a-HfO₂ with a surface OH coverage of 6.7 per nm², HfI4 adsorbed on a full inhibitor layer of butylphosphonic acid (bound by BuPO3H2 + OH* → PC4H10O3* + H2O; 3.3 per nm²), 1.19 nm² cell, gas at 10 Pa by transition-state theory on r2SCAN+rVV10 (remark: not checked against measurements; one patch of a glass that a learned potential made; with estimated vibrations) → log10 of the equilibrium fractional coverage by the intact molecule at 250 °C, ignoring reactions -9.1
proton bound to O at the 180° domain wall on (11-20) in R3c LiTaO3, the Y wall, charge +1, defect at (0.25, 0.625, 0.875) of the non-polar parent's rhombohedral cell, one defect per 81 Å² of wall by PBEsol on r2SCAN+rVV10 geometries (remark: not checked against measurements; uncorrected for its images' field, which can attract the wall) → abs(E_domain 1 − E_domain 2) of the defect 0.003 eV
polar orthorhombic Hf₀.₅Zr₀.₅O₂ (space group 29) with cation-site Ga at 6.25% and compensating O vacancies on 1.56% of the O sublattice, (111) film at +1% biaxial strain, one quasi-random Hf15Zr15Ga2O63 cell, lowest unconstrained path found for polarization reversal in 32 formula units by r2SCAN (remark: not checked against measurements) → energy barrier to polarisation reversal, ΔE_b 28.3 meV per formula unit
amorphous GaZnO_x (Ga/Zn = 2/1), O atom (bonded to 2 Ga and 1 Zn; 2.86 Å from the defect) at an O vacancy holding two H (charge 0; as two H on metals; the missing O was bonded to 3 Ga; nearest metals Ga at 1.6 Å, Ga at 2.2 Å, Ga at 3.1 Å, Zn at 3.2 Å and Ga at 3.3 Å) by r2SCAN (remark: such values missed their lab check; a learned potential made the glass) → ¹⁷O quadrupole coupling C_Q (eQV_zz/h) 5.79 MHz, η (EFG) 0.36
gaseous IrF(NH2)⁻, anion of: amidofluoroiridium by ωB97M-V//ωB97X-D3(BJ) → ground-state multiplicity 3
aqueous conversion of [Zr(C3H4O3)(OH)2(H2O)3] (capped trigonal prismatic, singlet, ligand bound by 1 alcohol O and 1 carboxyl O) to [Zr(C3H4O3)(OH)2(H2O)2] (octahedral, singlet, ligand bound by 1 alcohol O and 1 carboxyl O), balanced by liquid water; ligand, in any protonation state: L-lactate by ωB97M-V/SMD//B3LYP-D4 with 12 explicit outer waters and a learned potential's vibrations (remark: not checked against measurements; unsure by about 10 kJ/mol) → ΔG°(25 °C) 9.0 kJ mol⁻¹
Me2NH on bare Cu(100), coverage 0.99 per nm², intact by vdW-DF2 (remark: the same calculation in r2SCAN+rVV10 missed its lab check) → ΔE_ads (negative means binding) -0.75 eV
OH-terminated amorphous SiO₂ (4.1 OH nm⁻²), band of the Si-O stretch of O bonded to Mo and Si (mixed with the symmetric Mo-O stretch of O bonded to Mo and Si; one mode per cell) at the reacting site after the step O-H* + O-MoCl4* → (O)2MoCl3* + HCl (earlier: MoCl5 binds at O-H and loses Cl as HCl), 1.5 nm² cell by PBEsol (remark: such values missed their lab check in r2SCAN+rVV10; one small patch, and a learned potential made the glass; the product may have lower forms) → harmonic vibrational frequency 1030 cm^-1
freestanding (110)-oriented ZrO₂ thin film 10 cation layers thick, cut from the ferroelectric orthorhombic Pca2_1 phase, polar axis c, bare by r2SCAN+rVV10 (remark: not checked against measurements) → average Bader charge per cation in cation layer 1 from each surface, both sides averaged 2.59 e, average Bader charge per cation in cation layer 2 from each surface, both sides averaged 2.67 e, average Bader charge per cation in cation layer 3 from each surface, both sides averaged 2.68 e, average Bader charge per cation in cation layer 4 from each surface, both sides averaged 2.68 e, average Bader charge per cation in cation layer 5 from each surface, both sides averaged 2.68 e
hydrogen-occupied oxygen vacancy (one H) in a-In-Ga-Zn-O, metal atomic ratio In:Ga:Zn = 1:4:1, mean over sites by HSE06 (remark: a learned potential made the glass; not checked against measurements) → lowest elementary-step barrier for H leaving a metal to become a hydroxyl, charge +1 1.33 eV, lowest saddle-point energy relative to the initial site for one H hop between metals, q = +1 2.00 eV
wurtzite AlN [P6₃mc], antisite N on the Al sublattice, charge -3, spin 1/2, about C1 symmetry, nucleus: Al with 4 N at 1.79 to 1.89 Å, 1.79 Å from the atom with the most spin by PBEsol on HSE06 geometries (remark: the isotropic part lacks core polarization) → ²⁷Al isotropic hyperfine coupling constant 55.4 MHz, axial part b of the aluminum-27 hyperfine interaction (A∥ = A_iso + 2b) 6.94 MHz
V:ZrO₂, monoclinic P21/c, with V on 12.5% and compensating vacancies on 3.12% of the cation sites, stress-free, one quasi-random Zr27V4O64 cell by r2SCAN+rVV10 → effective coordination number of vanadium 4.1, d_mean(V), bond length 1.773 Å, effective coordination number of zirconium 6.5, d_mean(Zr), bond length 2.130 Å, effective coordination number of oxygen 2.9, d_mean(O), bond length 2.055 Å